Crystal, System, Theory, Remark, Result
amorphous oxide of Ga and Zn in the atomic ratio 5:1, "O atom (neighbours Ga at 1.77 Å (which has 4 O), Zn at 1.86 Å (4 O), Ga at 1.88 Å (4 O)), non-defective cell, melt-quench realization 2, spectrum broadened by 1 eV, photon energies calibrated using the experimental ZnO peak", r2SCAN with a full core hole, not checked against measurements; a learned potential made the glass, peak cross-section of the O K-edge absorption (1st of 4 peaks) 1.27 Mb; peak cross-section of the O K-edge absorption (2nd of 4 peaks) 1.06 Mb; peak cross-section of the O K-edge absorption (3rd of 4 peaks) 0.40 Mb; peak cross-section of the O K-edge absorption (4th of 4 peaks) 0.45 Mb
"amorphous mixed oxide of indium, gallium and zinc in the atomic proportions 1:2:1", "O atom (of a hydroxyl; neighbours Ga at 1.88 Å (which has 4 O), In at 2.21 Å (6 O); H at 1.000 Å; 1.0 Å from the defect) at interstitial H (charge +1; as a hydroxyl; nearest metals Ga at 2.3 Å, In at 2.6 Å, Ga at 2.8 Å, Ga at 2.8 Å and Ga at 2.9 Å), smeared by 1 eV, energy axis anchored to the peak position measured for ZnO", r2SCAN with a full core hole, not checked against measurements; a learned potential made the glass, peak cross-section of the O K-edge absorption (1st of 3 peaks) 0.88 Mb; peak cross-section of the O K-edge absorption (2nd of 3 peaks) 1.24 Mb; peak cross-section of the O K-edge absorption (3rd of 3 peaks) 1.41 Mb
amorphous Ga-Zn oxide (Ga:Zn = 1:5), "mean spectrum of 8 random O atoms, defect-free, quenched sample 7, 1 eV broadening, energy scale calibrated to ZnO's measured peak", r2SCAN with a full core hole, not checked against measurements; a learned potential made the glass, peak cross-section of the O K-edge absorption (1st of 2 peaks) 0.88 Mb; peak cross-section of the O K-edge absorption (2nd of 2 peaks) 0.92 Mb
"amorphous mixed oxide of indium, gallium and zinc in the atomic proportions 1:3:2", "O atom (neighbours Ga at 1.86 Å (which has 5 O), In at 2.03 Å (5 O), In at 2.20 Å (6 O)), non-defective cell, melt-quench realization 5, spectrum broadened by 1 eV, photon energies calibrated using the experimental ZnO peak", r2SCAN with half a core hole, not checked against measurements; a learned potential made the glass, peak cross-section of the O K-edge absorption (1st of 4 peaks) 0.91 Mb; peak cross-section of the O K-edge absorption (2nd of 4 peaks) 1.02 Mb; peak cross-section of the O K-edge absorption (3rd of 4 peaks) 0.72 Mb; peak cross-section of the O K-edge absorption (4th of 4 peaks) 0.58 Mb
amorphous In-Zn oxide (In:Zn = 1:5), "O atom (neighbours Zn at 1.94 Å (which has 4 O), Zn at 2.00 Å (4 O), Zn at 2.09 Å (5 O), In at 2.17 Å (5 O)), defect-free, quenched sample 2, 1 eV broadening, energy scale calibrated to ZnO's measured peak", r2SCAN with a full core hole, not checked against measurements; a learned potential made the glass, peak cross-section of the O K-edge absorption (1st of 4 peaks) 0.86 Mb; peak cross-section of the O K-edge absorption (2nd of 4 peaks) 0.77 Mb; peak cross-section of the O K-edge absorption (3rd of 4 peaks) 0.64 Mb; peak cross-section of the O K-edge absorption (4th of 4 peaks) 0.49 Mb
amorphous In-Ga-Zn oxide (In:Ga:Zn = 10:1:1), "O atom (neighbours Zn at 1.96 Å (which has 4 O), In at 2.15 Å (5 O), In at 2.27 Å (6 O), In at 2.33 Å (6 O); 2.14 Å from the defect) at an O vacancy (charge +2; the missing O was bonded to 2 In and 2 Zn; nearest metals Zn at 2.2 Å, In at 2.3 Å, In at 2.5 Å, Zn at 2.5 Å and In at 3.4 Å), 1 eV broadening, energy scale calibrated to ZnO's measured peak", r2SCAN with half a core hole, not checked against measurements; a learned potential made the glass, peak cross-section of the O K-edge absorption (1st of 5 peaks) 0.83 Mb; peak cross-section of the O K-edge absorption (2nd of 5 peaks) 0.80 Mb; peak cross-section of the O K-edge absorption (3rd of 5 peaks) 0.94 Mb; peak cross-section of the O K-edge absorption (4th of 5 peaks) 0.90 Mb; peak cross-section of the O K-edge absorption (5th of 5 peaks) 0.37 Mb
amorphous oxide of In and Zn in the atomic ratio 1:2, "O atom (neighbours Zn at 1.97 Å (which has 4 O), Zn at 1.99 Å (5 O), Zn at 2.11 Å (4 O), In at 2.15 Å (6 O)), non-defective cell, melt-quench realization 5, spectrum broadened by 1 eV, photon energies calibrated using the experimental ZnO peak", LAK with a full core hole on r2SCAN geometries, not checked against measurements; a learned potential made the glass, peak cross-section of the O K-edge absorption (1st of 2 peaks) 0.98 Mb; peak cross-section of the O K-edge absorption (2nd of 2 peaks) 0.93 Mb
amorphous InGaZnO4 with a low mass density of 4.75 g cm⁻³, "O atom (neighbours Zn at 2.03 Å (which has 5 O), In at 2.04 Å (4 O), In at 2.13 Å (5 O); 2.52 Å from the defect) at an O vacancy (charge +2; the missing O was bonded to 3 In; nearest metals In at 2.2 Å, In at 2.3 Å, In at 2.6 Å, Ga at 3.3 Å and Zn at 3.7 Å), smeared by 1 eV, energy axis anchored to the peak position measured for ZnO", r2SCAN with a full core hole, not checked against measurements; a learned potential made the glass; includes a lasting rearrangement of the glass, peak cross-section of the O K-edge absorption (1st of 6 peaks) 0.35 Mb; peak cross-section of the O K-edge absorption (2nd of 6 peaks) 0.84 Mb; peak cross-section of the O K-edge absorption (3rd of 6 peaks) 0.81 Mb; peak cross-section of the O K-edge absorption (4th of 6 peaks) 0.67 Mb; peak cross-section of the O K-edge absorption (5th of 6 peaks) 0.51 Mb; peak cross-section of the O K-edge absorption (6th of 6 peaks) 0.35 Mb
amorphous oxide of In and Ga in the atomic ratio 1:5, "O atom (neighbours Ga at 1.78 Å (which has 4 O), Ga at 1.86 Å (5 O); 2.41 Å from the defect) at an O vacancy (charge +2; the missing O was bonded to 3 Ga; nearest metals Ga at 1.9 Å, Ga at 2.2 Å, Ga at 2.8 Å, Ga at 3.0 Å and Ga at 3.3 Å), smeared by 1 eV, energy axis anchored to the peak position measured for ZnO", LAK with a full core hole on r2SCAN geometries, not checked against measurements; a learned potential made the glass; includes a lasting rearrangement of the glass, peak cross-section of the O K-edge absorption (1st of 4 peaks) 1.04 Mb; peak cross-section of the O K-edge absorption (2nd of 4 peaks) 0.94 Mb; peak cross-section of the O K-edge absorption (3rd of 4 peaks) 0.45 Mb; peak cross-section of the O K-edge absorption (4th of 4 peaks) 0.36 Mb
"amorphous mixed oxide of indium, gallium and zinc in the atomic proportions 3:1:2", "O atom (neighbours Ga at 1.88 Å (which has 4 O), Zn at 1.94 Å (4 O), In at 2.13 Å (5 O), In at 2.39 Å (6 O)), non-defective cell, melt-quench realization 5, spectrum broadened by 1 eV, photon energies calibrated using the experimental ZnO peak", r2SCAN with half a core hole, not checked against measurements; a learned potential made the glass, peak cross-section of the O K-edge absorption (1st of 2 peaks) 1.17 Mb; peak cross-section of the O K-edge absorption (2nd of 2 peaks) 1.04 Mb
"amorphous mixed oxide of indium, gallium and zinc in the atomic proportions 4:1:1", "O atom (neighbours In at 2.09 Å (which has 6 O), In at 2.16 Å (5 O), In at 2.18 Å (5 O), In at 2.26 Å (7 O)), quenched sample #7, defects: none, rearranged to lower energy, broadening: 1 eV, energy calibration: measured ZnO peak", r2SCAN with half a core hole, not checked against measurements; a learned potential made the glass, peak cross-section of the O K-edge absorption (1st of 2 peaks) 0.88 Mb; peak cross-section of the O K-edge absorption (2nd of 2 peaks) 1.40 Mb
amorphous oxide of Ga and Zn in the atomic ratio 1:1, "O atom (neighbours Ga at 1.89 Å (which has 4 O), Ga at 1.90 Å (4 O), Zn at 2.14 Å (4 O), Zn at 2.28 Å (5 O)), non-defective cell, melt-quench realization 4, spectrum broadened by 1 eV, photon energies calibrated using the experimental ZnO peak", r2SCAN with half a core hole, not checked against measurements; a learned potential made the glass, peak cross-section of the O K-edge absorption (1st of 2 peaks) 1.51 Mb; peak cross-section of the O K-edge absorption (2nd of 2 peaks) 1.30 Mb
"amorphous mixed oxide of indium, gallium and zinc in the atomic proportions 3:1:1", "O atom (of a hydroxyl; neighbours Ga at 1.99 Å (which has 6 O), In at 2.21 Å (5 O), In at 2.51 Å (6 O); H at 0.982 Å; 0.98 Å from the defect) at interstitial H (charge +1; as a hydroxyl; nearest metals Ga at 2.4 Å, In at 2.6 Å, In at 2.7 Å, Zn at 2.8 Å and In at 3.0 Å), smeared by 1 eV, energy axis anchored to the peak position measured for ZnO", r2SCAN with half a core hole, not checked against measurements; a learned potential made the glass, peak cross-section of the O K-edge absorption (1st of 2 peaks) 0.91 Mb; peak cross-section of the O K-edge absorption (2nd of 2 peaks) 1.30 Mb
amorphous oxide of In and Zn in the atomic ratio 1:1, "O atom (neighbours In at 2.15 Å (which has 6 O), In at 2.15 Å (5 O), Zn at 2.19 Å (4 O), In at 2.20 Å (5 O)), non-defective cell, melt-quench realization 6, spectrum broadened by 1 eV, photon energies calibrated using the experimental ZnO peak", LAK with a full core hole on r2SCAN geometries, not checked against measurements; a learned potential made the glass, peak cross-section of the O K-edge absorption (1st of 2 peaks) 0.68 Mb; peak cross-section of the O K-edge absorption (2nd of 2 peaks) 0.83 Mb
amorphous oxide of In and Ga in the atomic ratio 1:2, "mean spectrum of 8 random O atoms, non-defective cell, melt-quench realization 3, spectrum broadened by 1 eV, photon energies calibrated using the experimental ZnO peak", LAK with a full core hole on r2SCAN geometries, not checked against measurements; a learned potential made the glass, peak cross-section of the O K-edge absorption (1st of 2 peaks) 0.85 Mb; peak cross-section of the O K-edge absorption (2nd of 2 peaks) 0.79 Mb
amorphous oxide of In and Zn in the atomic ratio 1:3, "O atom (neighbours Zn at 1.90 Å (which has 3 O), Zn at 2.01 Å (4 O), Zn at 2.02 Å (4 O), Zn at 2.04 Å (4 O); 2.41 Å from the defect) at an O vacancy (charge +2; the missing O was bonded to 4 Zn; nearest metals Zn at 1.9 Å, Zn at 2.1 Å, Zn at 2.4 Å, Zn at 2.9 Å and Zn at 2.9 Å), smeared by 1 eV, energy axis anchored to the peak position measured for ZnO", r2SCAN with a full core hole, not checked against measurements; a learned potential made the glass, peak cross-section of the O K-edge absorption (1st of 3 peaks) 1.06 Mb; peak cross-section of the O K-edge absorption (2nd of 3 peaks) 0.51 Mb; peak cross-section of the O K-edge absorption (3rd of 3 peaks) 0.53 Mb
amorphous oxide of In and Zn in the atomic ratio 5:1, "O atom (neighbours In at 2.11 Å (which has 5 O), In at 2.16 Å (6 O), In at 2.31 Å (6 O), In at 2.36 Å (6 O)), non-defective cell, melt-quench realization 3, spectrum broadened by 1 eV, photon energies calibrated using the experimental ZnO peak", r2SCAN with half a core hole, not checked against measurements; a learned potential made the glass, peak cross-section of the O K-edge absorption (1st of 2 peaks) 1.19 Mb; peak cross-section of the O K-edge absorption (2nd of 2 peaks) 1.03 Mb
amorphous oxide of Ga and Zn in the atomic ratio 2:1, "O atom (neighbours Ga at 1.87 Å (which has 4 O), Ga at 1.88 Å (5 O), Zn at 1.96 Å (3 O)), non-defective cell, melt-quench realization 4, spectrum broadened by 1 eV, photon energies calibrated using the experimental ZnO peak", LAK with a full core hole on r2SCAN geometries, not checked against measurements; a learned potential made the glass, peak cross-section of the O K-edge absorption (1st of 3 peaks) 1.19 Mb; peak cross-section of the O K-edge absorption (2nd of 3 peaks) 0.95 Mb; peak cross-section of the O K-edge absorption (3rd of 3 peaks) 0.34 Mb
"amorphous mixed oxide of indium, gallium and zinc in the atomic proportions 3:2:1", "O atom (neighbours Ga at 1.86 Å (which has 5 O), Zn at 2.01 Å (5 O), In at 2.13 Å (6 O)), non-defective cell, melt-quench realization 2, spectrum broadened by 1 eV, photon energies calibrated using the experimental ZnO peak", r2SCAN with a full core hole, not checked against measurements; a learned potential made the glass, peak cross-section of the O K-edge absorption (1st of 4 peaks) 0.81 Mb; peak cross-section of the O K-edge absorption (2nd of 4 peaks) 0.86 Mb; peak cross-section of the O K-edge absorption (3rd of 4 peaks) 0.92 Mb; peak cross-section of the O K-edge absorption (4th of 4 peaks) 0.37 Mb
amorphous oxide of In and Zn in the atomic ratio 2:1, "O atom (neighbours In at 2.07 Å (which has 5 O), In at 2.14 Å (6 O), In at 2.20 Å (6 O)), non-defective cell, melt-quench realization 5, spectrum broadened by 1 eV, photon energies calibrated using the experimental ZnO peak", r2SCAN with a full core hole, not checked against measurements; a learned potential made the glass, peak cross-section of the O K-edge absorption (1st of 2 peaks) 1.02 Mb; peak cross-section of the O K-edge absorption (2nd of 2 peaks) 0.61 Mb
Ga2O3 in the amorphous state, "O atom (neighbours Ga at 1.84 Å (which has 4 O), Ga at 1.85 Å (4 O), Ga at 2.11 Å (6 O); 3.77 Å from the defect) at an O vacancy (charge +2; the missing O was bonded to 3 Ga; nearest metals Ga at 1.6 Å, Ga at 2.5 Å, Ga at 2.7 Å, Ga at 3.2 Å and Ga at 3.3 Å), smeared by 1 eV, energy axis anchored to the peak position measured for ZnO", r2SCAN with half a core hole, not checked against measurements; a learned potential made the glass, peak cross-section of the O K-edge absorption (1st of 2 peaks) 1.15 Mb; peak cross-section of the O K-edge absorption (2nd of 2 peaks) 1.08 Mb
amorphous In-Ga oxide (In:Ga = 3:1), "O atom (neighbours Ga at 1.87 Å (which has 4 O), Ga at 1.94 Å (3 O), In at 2.21 Å (6 O); 3.27 Å from the defect) at an O vacancy (charge 0; the missing O was bonded to 2 In and 2 Ga; nearest metals Ga at 1.5 Å, Ga at 1.7 Å, In at 2.5 Å, In at 2.7 Å and In at 3.6 Å), 1 eV broadening, energy scale calibrated to ZnO's measured peak", LAK with a full core hole on r2SCAN geometries, not checked against measurements; a learned potential made the glass, peak cross-section of the O K-edge absorption (1st of 3 peaks) 1.15 Mb; peak cross-section of the O K-edge absorption (2nd of 3 peaks) 0.60 Mb; peak cross-section of the O K-edge absorption (3rd of 3 peaks) 0.41 Mb
"amorphous mixed oxide of indium, gallium and zinc in the atomic proportions 5:1:6", "O atom (of a hydroxyl; neighbours In at 2.18 Å (which has 5 O), In at 2.26 Å (6 O), In at 2.26 Å (6 O); H at 1.032 Å; 1.03 Å from the defect) at interstitial H (charge +1; as a hydroxyl; nearest metals In at 2.4 Å, Zn at 2.5 Å, In at 2.6 Å, In at 2.7 Å and In at 3.0 Å), smeared by 1 eV, energy axis anchored to the peak position measured for ZnO", r2SCAN with half a core hole, not checked against measurements; a learned potential made the glass, peak cross-section of the O K-edge absorption (1st of 3 peaks) 0.57 Mb; peak cross-section of the O K-edge absorption (2nd of 3 peaks) 0.62 Mb; peak cross-section of the O K-edge absorption (3rd of 3 peaks) 1.29 Mb
"amorphous mixed oxide of indium, gallium and zinc in the atomic proportions 2:3:1", "O atom (neighbours Ga at 1.87 Å (which has 4 O), In at 2.25 Å (5 O), In at 2.25 Å (5 O), In at 2.41 Å (6 O)), non-defective cell, melt-quench realization 5, spectrum broadened by 1 eV, photon energies calibrated using the experimental ZnO peak", r2SCAN with half a core hole, not checked against measurements; a learned potential made the glass, peak cross-section of the O K-edge absorption (1st of 3 peaks) 0.89 Mb; peak cross-section of the O K-edge absorption (2nd of 3 peaks) 1.19 Mb; peak cross-section of the O K-edge absorption (3rd of 3 peaks) 0.47 Mb
amorphous oxide of Ga and Zn in the atomic ratio 1:2, "O atom (neighbours Ga at 1.84 Å (which has 5 O), Ga at 1.93 Å (6 O), Zn at 2.05 Å (4 O), Zn at 2.11 Å (4 O)), non-defective cell, melt-quench realization 5, spectrum broadened by 1 eV, photon energies calibrated using the experimental ZnO peak", r2SCAN with a full core hole, not checked against measurements; a learned potential made the glass, peak cross-section of the O K-edge absorption (1st of 4 peaks) 1.31 Mb; peak cross-section of the O K-edge absorption (2nd of 4 peaks) 0.66 Mb; peak cross-section of the O K-edge absorption (3rd of 4 peaks) 0.64 Mb; peak cross-section of the O K-edge absorption (4th of 4 peaks) 0.54 Mb
"amorphous mixed oxide of indium, gallium and zinc in the atomic proportions 1:4:1", "O atom (of a hydroxyl; neighbours Ga at 1.87 Å (which has 4 O), In at 2.24 Å (6 O), Zn at 2.49 Å (4 O); H at 0.973 Å; 0.97 Å from the defect) at interstitial H (charge +1; as a hydroxyl; nearest metals Ga at 2.3 Å, Ga at 2.6 Å, In at 2.7 Å, Zn at 3.0 Å and Ga at 3.2 Å), smeared by 1 eV, energy axis anchored to the peak position measured for ZnO", r2SCAN with a full core hole, not checked against measurements; a learned potential made the glass, peak cross-section of the O K-edge absorption (1st of 2 peaks) 1.56 Mb; peak cross-section of the O K-edge absorption (2nd of 2 peaks) 0.99 Mb
amorphous In2O3, "O atom (neighbours In at 2.07 Å (which has 6 O), In at 2.16 Å (6 O), In at 2.19 Å (6 O), In at 2.28 Å (7 O)), defect-free, quenched sample 6, 1 eV broadening, energy scale calibrated to ZnO's measured peak", r2SCAN with half a core hole, not checked against measurements; a learned potential made the glass, peak cross-section of the O K-edge absorption (1st of 2 peaks) 1.46 Mb; peak cross-section of the O K-edge absorption (2nd of 2 peaks) 1.05 Mb
"amorphous mixed oxide of indium, gallium and zinc in the atomic proportions 2:1:3", "mean spectrum of 56 random O atoms, pristine structure, 1 eV smearing, energy scale set by matching the ZnO peak to experiment", LAK with a full core hole on r2SCAN geometries, not checked against measurements; a learned potential made the glass, peak cross-section of the O K-edge absorption (the only peak) 0.92 Mb
amorphous In-Ga-Zn oxide (In:Ga:Zn = 1:1:2), "O atom (neighbours Zn at 1.82 Å (which has 4 O), Zn at 1.91 Å (4 O), In at 2.14 Å (6 O)), defect-free, quenched sample 8, 1 eV broadening, energy scale calibrated to ZnO's measured peak", r2SCAN with a full core hole, not checked against measurements; a learned potential made the glass, peak cross-section of the O K-edge absorption (1st of 6 peaks) 0.87 Mb; peak cross-section of the O K-edge absorption (2nd of 6 peaks) 0.79 Mb; peak cross-section of the O K-edge absorption (3rd of 6 peaks) 0.97 Mb; peak cross-section of the O K-edge absorption (4th of 6 peaks) 0.56 Mb; peak cross-section of the O K-edge absorption (5th of 6 peaks) 0.40 Mb; peak cross-section of the O K-edge absorption (6th of 6 peaks) 0.46 Mb